Computed values

* Ca3Pd2Au (Cmmm, No. 65), (010) face, 14.8 Å thick film: MS-B86bl work function 2.6 eV
* HfNi2Si2 (P4/nmm, No. 129), (100) face, 5.5 Å thick film: vdW-DF2 work function 4.8 eV
* SrLaCo (Cmcm, No. 63), (001) face, 7.9 Å thick film: r²SCAN+SOC work function 2.4 eV
* Zr2Ge (I4/mmm, No. 139), (100) face, 3.9 Å thick film: optPBE-vdW work function 3.8 eV
* TiNb2Mo3 (Amm2, No. 38), (010) face, 6.8 Å thick film: HSE work function 4.7 eV
* MgLaPd2Ge2 (P-3m1), (10-10) surface, 11.2 Å film: r²SCAN work function 4.4 eV
* Cu4Al (P-3m1), (10-11) surface, 9.0 Å film: vdW-DF3-opt1 work function 4.7 eV
* ScTe (P4/nmm), (110) surface, 5.6 Å film: r²SCAN work function 3.7 eV
* CsPrS2 (R-3m, No. 166), (11-20) face, 8.4 Å thick film: GGA-PBEsol work function 2.8 eV
* α-TiCl3, 2D sheet, 2 layers thick: rev-vdW-DF2 work function 5.4 eV
* Sc8Te (P-62m, No. 189), (10-10) face, 21.7 Å thick film: HSE work function 3.4 eV
* AgInBi (Immm, No. 71), (001) face, 11.7 Å thick film: vdW-DF3-opt1 work function 4.5 eV
* Ca4Mg (P-421c), (110) surface, 9.9 Å film: vdW-DF2 work function 2.9 eV
* RuCo4Ni2 (I4mm, No. 107), (100) face, 3.8 Å thick film: GGA-PBEsol work function 4.5 eV
* C1b MnRhSb, (110) face, 8.5 Å thick film: r²SCAN work function 4.4 eV
* Ti4In, film, in (010) orientation,, approximately 8 Å in thickness, {001}-oriented in the parent tetragonal frame, aluminum in place of the outermost indium: HSE (remark: doubtful) work function 3.7 eV